First-principles data

At the DFT-r2SCAN level, trigonal Ba$_{3}$MgPt$_{2}$O$_{9}$ in P$\bar{3}$m1 shows a lattice vibrational free energy at 50 K of 52 meV per atom, a lattice vibrational free energy at 100 K of 50 meV per atom, a lattice vibrational free energy at 200 K of 37 meV per atom, a lattice vibrational free energy at 298 K of 15 meV per atom, a lattice vibrational free energy at 600 K of -89 meV per atom and a lattice vibrational free energy at 1000 K of -285 meV per atom.
At the DFT-r2SCAN level, Co5Ge in Cmmm shows a lattice vibrational free energy at 50 K of 36 meV per atom, a lattice vibrational free energy at 100 K of 33 meV per atom, a lattice vibrational free energy at 200 K of 19 meV per atom, a lattice vibrational free energy at 298 K of -7 meV per atom, a lattice vibrational free energy at 600 K of -127 meV per atom and a lattice vibrational free energy at 1000 K of -344 meV per atom.
According to r2SCAN+U+rVV10, monoclinic C$_{4}$H$_{8}$MnN$_{2}$O$_{6}$ in C2/c has a lattice vibrational free energy at 50 K of 188 meV per atom, a lattice vibrational free energy at 100 K of 187 meV per atom, a lattice vibrational free energy at 200 K of 179 meV per atom, a lattice vibrational free energy at 298 K of 166 meV per atom, a lattice vibrational free energy at 600 K of 104 meV per atom and a lattice vibrational free energy at 1000 K of -18 meV per atom.
At the DFT-r2SCAN level, tetragonal Hf$_{2}$FePtBi$_{2}$ in I$\bar{4}$2d shows a lattice vibrational free energy at 50 K of 25 meV per atom, a lattice vibrational free energy at 100 K of 20 meV per atom, a lattice vibrational free energy at 200 K of -4 meV per atom, a lattice vibrational free energy at 298 K of -38 meV per atom, a lattice vibrational free energy at 600 K of -187 meV per atom and a lattice vibrational free energy at 1000 K of -445 meV per atom.
At the DFT-r2SCAN level, rhombohedral NaBO$_{2}$ in R$\bar{3}$c shows a lattice vibrational free energy at 50 K of 98 meV per atom, a lattice vibrational free energy at 100 K of 96 meV per atom, a lattice vibrational free energy at 200 K of 87 meV per atom, a lattice vibrational free energy at 298 K of 72 meV per atom, a lattice vibrational free energy at 600 K of -7 meV per atom and a lattice vibrational free energy at 1000 K of -160 meV per atom.
At the DFT-r2SCAN level, L12 ScPt$_{3}$ in Pm$\bar{3}$m shows a lattice vibrational free energy at 50 K of 27 meV per atom, a lattice vibrational free energy at 100 K of 22 meV per atom, a lattice vibrational free energy at 200 K of 1 meV per atom, a lattice vibrational free energy at 298 K of -31 meV per atom, a lattice vibrational free energy at 600 K of -174 meV per atom and a lattice vibrational free energy at 1000 K of -423 meV per atom.
At the DFT-r2SCAN level, Y6MoO12 in R-3 shows a lattice vibrational free energy at 50 K of 62 meV per atom, a lattice vibrational free energy at 100 K of 61 meV per atom, a lattice vibrational free energy at 200 K of 52 meV per atom, a lattice vibrational free energy at 298 K of 35 meV per atom, a lattice vibrational free energy at 600 K of -54 meV per atom and a lattice vibrational free energy at 1000 K of -227 meV per atom.
At the DFT-r2SCAN level, ScIr3Si7 in R-3c shows a lattice vibrational free energy at 50 K of 48 meV per atom, a lattice vibrational free energy at 100 K of 47 meV per atom, a lattice vibrational free energy at 200 K of 35 meV per atom, a lattice vibrational free energy at 298 K of 15 meV per atom, a lattice vibrational free energy at 600 K of -87 meV per atom and a lattice vibrational free energy at 1000 K of -280 meV per atom.
At the DFT-r2SCAN level, monoclinic Cu$_{3}$In$_{3}$O$_{8}$ in P2$_{1}$/c shows a lattice vibrational free energy at 50 K of 62 meV per atom, a lattice vibrational free energy at 100 K of 61 meV per atom, a lattice vibrational free energy at 200 K of 51 meV per atom, a lattice vibrational free energy at 298 K of 34 meV per atom, a lattice vibrational free energy at 600 K of -55 meV per atom and a lattice vibrational free energy at 1000 K of -229 meV per atom.
According to r2SCAN+rVV10, orthorhombic Ag$_{2}$GeTe$_{2}$Se in Cmc2$_{1}$ has a lattice vibrational free energy at 50 K of 19 meV per atom, a lattice vibrational free energy at 100 K of 10 meV per atom, a lattice vibrational free energy at 200 K of -22 meV per atom, a lattice vibrational free energy at 298 K of -64 meV per atom, a lattice vibrational free energy at 600 K of -240 meV per atom and a lattice vibrational free energy at 1000 K of -533 meV per atom.
At the DFT-r2SCAN level, rhombohedral BaCO$_{3}$ in R3m shows a lattice vibrational free energy at 50 K of 93 meV per atom, a lattice vibrational free energy at 100 K of 91 meV per atom, a lattice vibrational free energy at 200 K of 78 meV per atom, a lattice vibrational free energy at 298 K of 58 meV per atom, a lattice vibrational free energy at 600 K of -34 meV per atom and a lattice vibrational free energy at 1000 K of -206 meV per atom.
According to DFT-r2SCAN, tetragonal Ga$_{2}$GeS in I$\bar{4}$2d has a lattice vibrational free energy at 50 K of 35 meV per atom, a lattice vibrational free energy at 100 K of 31 meV per atom, a lattice vibrational free energy at 200 K of 13 meV per atom, a lattice vibrational free energy at 298 K of -15 meV per atom, a lattice vibrational free energy at 600 K of -143 meV per atom and a lattice vibrational free energy at 1000 K of -373 meV per atom.
At the r2SCAN+U level, orthorhombic NiPtO$_{4}$ in Cmmm shows a lattice vibrational free energy at 50 K of 73 meV per atom, a lattice vibrational free energy at 100 K of 72 meV per atom, a lattice vibrational free energy at 200 K of 65 meV per atom, a lattice vibrational free energy at 298 K of 51 meV per atom, a lattice vibrational free energy at 600 K of -27 meV per atom and a lattice vibrational free energy at 1000 K of -185 meV per atom.
According to r2SCAN+rVV10, monoclinic Cs$_{5}$TlCl$_{6}$ in C2/m has a lattice vibrational free energy at 50 K of 12 meV per atom, a lattice vibrational free energy at 100 K of 2 meV per atom, a lattice vibrational free energy at 200 K of -35 meV per atom, a lattice vibrational free energy at 298 K of -84 meV per atom, a lattice vibrational free energy at 600 K of -279 meV per atom and a lattice vibrational free energy at 1000 K of -597 meV per atom.
According to r2SCAN+rVV10, Bi3Se4Br in C2/m has a lattice vibrational free energy at 50 K of 18 meV per atom, a lattice vibrational free energy at 100 K of 10 meV per atom, a lattice vibrational free energy at 200 K of -21 meV per atom, a lattice vibrational free energy at 298 K of -63 meV per atom, a lattice vibrational free energy at 600 K of -237 meV per atom and a lattice vibrational free energy at 1000 K of -527 meV per atom.
According to DFT-r2SCAN, cubic Ba$_{6}$CeO$_{8}$ in Fm$\bar{3}$m has a lattice vibrational free energy at 50 K of 35 meV per atom, a lattice vibrational free energy at 100 K of 31 meV per atom, a lattice vibrational free energy at 200 K of 12 meV per atom, a lattice vibrational free energy at 298 K of -17 meV per atom, a lattice vibrational free energy at 600 K of -149 meV per atom and a lattice vibrational free energy at 1000 K of -383 meV per atom.